DFT results

r²SCAN with half a core hole predicts that an O atom (neighbours Ga at 1.92 Å (which has 4 O), Zn at 2.16 Å (4 O), In at 2.16 Å (6 O), In at 2.23 Å (5 O); 1.53 Å from the defect) at an O vacancy (charge +2; the missing O was bonded to 1 In and 2 Ga; nearest metals Ga at 2.0 Å, In at 2.1 Å, In at 2.8 Å, Ga at 3.0 Å and Ga at 3.1 Å) in amorphous InGaZnO4 (cooled at 270 K/ps) (1 eV broadening, energy scale calibrated to ZnO's measured peak) (remark: such values missed their lab check; a learned potential made the glass) has an oxygen K-edge photoabsorption onset (defined by σ reaching 0.25 Mb) of 532.13 eV, a centre of gravity of the oxygen K-edge X-ray absorption spectrum over 528–548 eV of 538.27 eV, an O K-edge XAS peak position (1st of 2 peaks) of 534.4 eV and an O K-edge absorption peak energy (2nd of 2 peaks) of 538.1 eV.